Calculated properties

PBEsol gives MoWLa$_2$C$_3$(010) surface (space group Cm, no. 8) (5.1 Å slab) a surface energy σ of 1.78 J m-2.
PBEsol gives AlAuHf(11-20) surface (space group P-6m2, no. 187) (4.4 Å slab) a N(E) within ~0.2 eV of E$_F$ of 0.958 states/eV per atom.
LDA gives a neutral Si vacancy (site 4 of 7) in Si13C (space group Imm2) (28-atom cell) (remark: doubtful) a M$_{tot}$ per cell of 0.310 μ_B and a largest on-site spin moment of 0.043 μ_B.
optB86b-vdW gives Sn4Ge6S2Te5Se3 (space group Pm) a median photon energy of the optical transitions of 1.714 eV and an E$_{mix}$ (ref. Sn$_2$Ge$_3$SSe$_4$ and Sn$_2$Ge$_3$STe$_4$, both R3m) of 12.99 meV atom⁻¹.
r²SCAN gives Zn$_3$NiRh$_2$ (space group P-3m1, no. 164) a N(E) within ~0.4 eV of E$_F$ of 0.470 states/eV per atom.
PET-OMat-S (machine-learned potential) gives HfBaAs$_2$(11-20) surface (space group P6$_3$/mmc, no. 194) (10.0 Å slab) a surface energy σ of 0.69 J m-2.
BEEF-vdW gives the (11-20) surface of NiAgAl3 (space group R3m) (8.5 Å film) a work function φ of 4.32 eV.
SCAN gives Ga$_2$Co (space group Fm-3m, no. 225) a N(E) within ~0.4 eV of E$_F$ of 0.606 states/eV per atom.